First-principles data

Within PBEsol ΔSCF on r²SCAN+rVV10 geometries, a C atom (bonded to 2 H and 2 C; one of 2 alike) of intact adsorbed butanal on hydroxylated monoclinic ZrO2(-111) surface (4.5 bridging OH/nm²) (surface coverage 0.75 nm⁻²) (remark: not checked against measurements; a bond of the surface opens) is found to have a core-level C 1s binding-energy shift (relative to C bonded to 2 H and 2 C in gaseous butanal, a mean over 2 such atoms) of -1.35 eV.
Within PBEsol ΔSCF on r²SCAN+rVV10 geometries, a C atom (bonded to 3 H and C; one of 9 alike) of intact adsorbed Ta(NtBu)(NEt2)3 on clean (100) surface of silicon with p(2×2) ordering of buckled dimers (surface coverage 0.42 nm⁻²) (remark: not checked against measurements; at best metastable, as a reacted form is lower) is found to have a core-level C 1s binding-energy shift (relative to C bonded to 3 H and C in gaseous Ta(NtBu)(NEt2)3, a mean over 9 such atoms) of 0.33 eV.
Within RPBE ΔSCF on r²SCAN+rVV10 geometries, a C atom (bonded to 4 C; C-C 1.52 to 1.55 Å) of intact adsorbed 2,2,6,6-tetramethyl-3,5-heptanedione (enol) on uncovered (0001) face of ruthenium (surface coverage 0.63 nm⁻²) (remark: not checked against measurements) is found to have a core-level C 1s binding-energy shift (relative to C bonded to 4 C in gaseous Hthd, 1.53, 1.53, 1.54 and 1.54 Å from its heavy neighbours, after adding the adsorbate-free surface's work function) of -0.88 eV.
Within r²SCAN ΔSCF on r²SCAN+rVV10 geometries, a C atom (in C4H11O3Si; bonded to 2 H, O and C; one of 2 alike) of the adsorbed product of the step O-Si(OEt)3* + H2O → O-Si(OH)(OEt)2* + EtOH (earlier: Si(OEt)4 binds at O-H and loses OEt as EtOH) on a-InGaZnO4 functionalized with OH at 6.9 groups/nm² (surface coverage 0.86 nm⁻²) (remark: not checked against measurements; one small patch, and a learned potential made the glass; the surface is metastable, as it has a lower form; the product may have lower forms) is found to have a shift in C 1s binding energy relative to C bonded to 2 H, O and C in gas-phase Si(OEt)4 (TEOS) of -1.10 eV, an initial-state part of the C 1s shift (relative to C bonded to 2 H, O and C in gaseous Si(OEt)4) of -0.25 eV and a final-state (screening) part of the C 1s shift (relative to C bonded to 2 H, O and C in gaseous Si(OEt)4) of -0.85 eV.
Within r²SCAN ΔSCF on r²SCAN+rVV10 geometries, a C atom (bonded to 2 H, O and C) of intact adsorbed EtOH on clean Cu2O(111) (surface coverage 0.81 nm⁻²) (remark: not checked against measurements; another termination may be more stable; the surface is metastable, as it has a lower form; includes a rearrangement of the slab; less sure, as electrons probably drifted into a level that the hole pulls down) is found to have a C 1s binding energy shift relative to the C bonded to 2 H, O and C in ethanol vapor of -0.21 eV and a final-state (screening) part of the C 1s shift (relative to C bonded to 2 H, O and C in gaseous EtOH) of -1.79 eV.
A C atom (in C7H9O2Si; bonded to 3 H and O) of the adsorbed product of the step O-SiPh(OMe)2* + H2O → O-SiPh(OH)(OMe)* + MeOH (earlier: SiPh(OMe)3 binds at O-H and loses OMe as MeOH) on α-cristobalite SiO2(101) with 4.9 Q³ silanols/nm² (surface coverage 0.61 nm⁻²) was studied in HSE06 ΔSCF on r²SCAN+rVV10 geometries (remark: not checked against measurements; the product may have lower forms), where its C 1s core-level shift vs. C bonded to 3 H and O in gas-phase SiPh(OMe)3 equals -0.13 eV.
Within r²SCAN ΔSCF on r²SCAN+rVV10 geometries, a C atom (bonded to 3 H and Si; one of 2 alike) of intact adsorbed SiMe2Cl2 on Ir(111)-(2×2) with 0.25 ML of O in fcc sites (surface coverage 0.98 nm⁻²) (remark: not checked against measurements; at best metastable, as a reacted form is lower) is found to have a core-level C 1s binding-energy shift (relative to C bonded to 3 H and Si in gaseous SiMe2Cl2, after adding the adsorbate-free surface's work function) of -0.76 eV, an initial-state part of the C 1s shift (relative to C bonded to 3 H and Si in gaseous SiMe2Cl2, after adding the adsorbate-free surface's work function) of 0.77 eV and a final-state (screening) part of the C 1s shift (relative to C bonded to 3 H and Si in gaseous SiMe2Cl2, after adding the adsorbate-free surface's work function) of -1.53 eV.
A C atom (in C8H12Pt; bonded to 3 H and Pt; C-Pt 2.00 Å) of reacted Pt(MeCp)Me3 (split into C9H15Pt (on N and Si) and H (on N)) on clean β-Si3N4(0001) surface (surface coverage 0.67 nm⁻²) was studied in HSE06 ΔSCF on r²SCAN+rVV10 geometries (remark: not checked against measurements; the surface is metastable, as it has a lower form; other products may be lower), where its core-level C 1s binding-energy shift (relative to C bonded to 3 H and Pt in gaseous Pt(MeCp)Me3) equals 1.17 eV.
Within HSE06 ΔSCF on r²SCAN+rVV10 geometries, a C atom (in C2H5; bonded to 3 H and C) of reacted GaEt3 (split into C4H10Ga (on Al and N) and C2H5 (on Al)) on bare AlN(10-10) (coverage 1.08 per nm²) (remark: not checked against measurements; other products may be lower) is found to have a C 1s XPS chemical shift vs. C bonded to 3 H and one C in gaseous TEGa of -1.04 eV.
Within RPBE ΔSCF on r²SCAN+rVV10 geometries, a C atom (in C4H11NSi; bonded to 2 H and C, and to 3 Mo of the surface) of reacted SiH3(NEt2) (split into C4H11NSi (on Mo) and 2 × H (on Mo)) on uncovered (110) face of molybdenum (surface coverage 0.89 nm⁻²) (remark: not checked against measurements; other products may be lower) is found to have a core-level C 1s binding-energy shift (relative to C bonded to 3 H and C in gaseous SiH3(NEt2), after adding the adsorbate-free surface's work function) of -1.46 eV.
A C atom (in C8H20N2OTa; bonded to 3 H and C; one of 5 alike) of the adsorbed product of the step O-Ta(NtBu)(NEt2)2* + H2O → O-Ta(NtBu)(NEt2)(OH)* + HNEt2 (earlier: Ta(NtBu)(NEt2)3 binds at O-H and loses NEt2 as HNEt2) on hydroxylated hexagonal La2O3(0001), with 10.0 OH per nm² (coverage 0.83 per nm²) was studied in PBEsol ΔSCF on r²SCAN+rVV10 geometries (remark: not checked against measurements; one of several forms of this termination; the surface is metastable, as it has a lower form; the product may have lower forms; a little less sure, as it converged slowly), where its core-level C 1s binding-energy shift (relative to C bonded to 3 H and C in gaseous Ta(NtBu)(NEt2)3, C-C 1.53 Å) equals -1.39 eV.
Within r²SCAN ΔSCF on r²SCAN+rVV10 geometries, a C atom (in CH2Ga; bonded to 2 H and Ga, and to Ga of the surface) of the adsorbed product of the step O-GaMe2* → O-Ga(CH2)* + CH4 (earlier: GaMe3 binds at O-H and loses Me as CH4) on hydroxylated β-Ga2O3(010), with 5.8 terminal OH and 5.8 bridging OH per nm² (coverage 0.73 per nm²) (remark: not checked against measurements; the product may have lower forms) is found to have a ΔBE(C 1s) vs. C bonded to 3 H and Ga in GaMe3(g) of -1.37 eV, an initial-state C 1s CLS vs. C bonded to 3 H and Ga in gas-phase GaMe3 of 0.44 eV and a final-state relaxation contribution to the C 1s BE shift with respect to the C atom bonded to 3 H and Ga in the gas-phase TMG molecule of -1.81 eV.